{"formula": "α-cristobalite SiO2(101) with 4.9 single silanols per nm²", "case": "band of the bend of OH bonded to Hf (mixed with the bend of OH bonded to Hf and Si; one mode per cell) at the reacting site after the step Hf-O-H* + Hf(NMe2)4 → Hf-O-Hf(NMe2)3* + HNMe2 (earlier: HfCl4 binds at O-H and loses Cl as HCl, then H2O replaces the grafted group's Cl with OH, releasing HCl (three times)), 1.6 nm² cell", "xc": "r2SCAN+rVV10", "remark": "not checked against measurements; the product may have lower forms; less sure, as it couples to atoms that were held", "infrared intensity (per cell, field normal to the surface) [km/mol]": 2.3}